Simulation summary

## calcium gold germanide (CaAu3Ge) (No. 129)
r2SCAN results
real permittivity ε′ at 633 nm: -13
absorptive part ε2 of the complex permittivity for 633 nm light: 16

## RbMnSbTe3 (No. 11), 121Sb Mössbauer spectrum
r2SCAN+rVV10 results
isomer shift at Sb nuclei (InSb standard): -6.88 mm/s
electric quadrupole interaction parameter eQV_zz for antimony: 2.57 mm/s
electric field gradient (EFG) Vzz at antimony nuclei: -5.87 ×10²¹ V/m²
quadrupole asymmetry parameter for antimony: 0.05

## strontium iron rhodium oxide (Sr3Fe2RhO9) (No. 123)
r2SCAN+U results
volume: 11.8 A^3/atom

## CaPd2Ga5 (Immm)
r2SCAN results
shear modulus G: 32.9 GPa
E-modulus: 87.7 GPa
ν: 0.33
crystallographic density Dx: 6.93 g/cc
K: 85.4 GPa
elastic anisotropy index Aᵁ: 0.26